r2SCAN run on La3Rh2Ge4 in C2/m, #12 finished: La 5d electron count per atom (filled states) = 2.0, DOS-weighted average of E − EF over occupied La 5d states = -2.34 eV, La 4f electron count per atom (filled states) = 0.2, DOS-weighted average of E − EF over occupied La 4f states = -1.55 eV, Rh 4d electron count per atom (filled states) = 8.4, DOS-weighted average of E − EF over occupied Rh 4d states = -2.39 eV